the reaction Ir(EtCp)(chd)(g) + 1/12 CH3OH(g) → Ir(s) + 13/6 chd(g) + 1/12 CO(g) (chd: 1,3-cyclohexadiene) was studied in ωB97M-V with measured sublimation enthalpies (remark: this method missed its lab check), where its reaction enthalpy at 298 K equals 0.43 eV.

the reaction NiCp(NO)(g) + 2 SiH3CH3(g) → NiSi2(s) + 3/4 CpH(g) + 5/8 C2H2(g) + HCN(g) + CO(g) + 41/8 H2(g) was studied in ωB97M-V with measured sublimation enthalpies and rev-vdW-DF2's formation energy of the solid (remark: this method missed its lab check), where its reaction enthalpy at 298 K equals -0.08 eV.

the reaction Cu(P(CH3)3)Cp(g) + 1/2 N2H4(g) → Cu(s) + CpH(g) + P(CH3)3(g) + 1/2 NHNH(g) was studied in CCSD(T) with measured sublimation enthalpies, where its reaction enthalpy at 298 K equals 0.79 eV.

Within CCSD(T) with measured sublimation enthalpies, the reaction RhF6(g) + 3 [AlH(CH3)2]2(g) → Rh(s) + 1/2 Al(CH3)3(g) + 5 Al(CH3)2F(g) + 1/2 Al(CH3)F2(g) + 3 H2(g) is found to have a reaction enthalpy at 298 K of -17.58 eV.

Within CCSD(T) with measured sublimation enthalpies and rev-vdW-DF2's formation energy of the solid, the overall reaction 5 Mo(C₆H₆)₂(g) + 3 SiHCl₃(g) + 3 H₂(g) ⟶ Mo₅Si₃(s) + 10 C₆H₆(g) + 9 HCl(g) is found to have a reaction enthalpy at 298 K of -4.93 eV.

the reaction W((CH3)3CN)2(N(CH3)2)2(g) + 12 O2(g) → W(s) + 12 CO2(g) + 15 H2(g) + 2 N2(g) was studied in ωB97M-V with measured sublimation enthalpies (remark: this method missed its lab check), where its reaction enthalpy at 298 K equals -45.67 eV.

Within CCSD(T) with measured sublimation enthalpies, the reaction NiCl2(g) + SiH(CH3)3(g) → Ni(s) + SiCl(CH3)3(g) + HCl(g) is found to have a reaction enthalpy at 298 K of -2.22 eV.

Within CCSD(T) with measured sublimation enthalpies and rev-vdW-DF2's formation energy of the solid, the reaction Mo(C6H6)2(g) + 4 SiH3Cl(g) → MoSi2(s) + C6H6(g) + 2 SiCl2(g) + 3 C2H2(g) + 6 H2(g) is found to have a reaction enthalpy at 298 K of 5.57 eV.